DFT results

TASK run on (101)-oriented Sr₈Ca surface in I4/mmm, 10.6-Å-thick slab finished: DOS within ~0.2 eV of E_F = 1.083 states/eV per atom
GGA-PBEsol run on Ta5W4 in I4/mmm, (110) surface, 6.8 Å film (remark: doubtful: the average over energy may be far from the value at the Fermi level itself, and can even change the other way) finished: DOS within ~0.2 eV of E_F = 0.854 states/eV per atom
GGA-PBEsol run on YScAsTe in R3m finished: DOS within ~0.2 eV of E_F = 0.527 states/eV per atom, mean Fermi velocity ⟨v_F⟩ = 3.625 10⁵ m/s, Voigt–Reuss–Hill shear modulus = 49.24 GPa, isotropic Young's modulus in the Voigt–Reuss–Hill (VRH) scheme = 121.9 GPa, single-crystal elastic constant C11 = 129.2 GPa, single-crystal elastic constant C12 = 45.31 GPa
HSE03 run on NiSiP2 in P3m1, (11-20) surface, 3.4 Å film finished: DOS within ~0.2 eV of E_F = 0.384 states/eV per atom
r²SCAN run on Hf6VZn5 in Cmmm, (010) surface, 6.9 Å film finished: DOS within ~0.2 eV of E_F = 0.649 states/eV per atom, spin polarization near E_F = 12.29 %, largest single-site spin moment (m_max) = 1.262 μB
r²SCAN run on Au₄Cu₂Zn₃, (001) thin film, approximately 12 Å thick, indexed in the ordered unit cell, with Ag on the outermost Au sites finished: DOS within ~0.2 eV of E_F = 0.262 states/eV per atom
LDA run on CuSn2 in Pnma, (001) surface, 5.9 Å film finished: DOS within ~0.2 eV of E_F = 0.436 states/eV per atom
HSE run on La₃GaO in C2/m finished: DOS within ~0.2 eV of E_F = 0.621 states/eV per atom